| Compound | System | Method | Remark | Result |
|---|---|---|---|---|
| the gas-phase reaction cymene → cyclo[C(C(CH3)2)CHCHC(CH3)CHCH] + H | cymene: p-cymene | a collision-limit estimate on ωB97M(2)//PBE0-D3(BJ) with Lindemann falloff | not checked against measurements | decadic logarithm of the maximum rate coefficient in s⁻¹ at 300 °C in 100 Pa of N$_{2}$ -16.4 |
| Sn-doped monoclinic Hf$_{0.5}$Zr$_{0.5}$O$_{2}$ (P21/c) with 6.25% of cation sites substituted | zero stress, one Hf$_{15}$Zr$_{15}$Sn$_{2}$O$_{64}$ special quasirandom structure (SQS) | r²SCAN+rVV10 | - | effective coordination number around O 3.4; mean bond length of oxygen atoms 2.133 angstrom |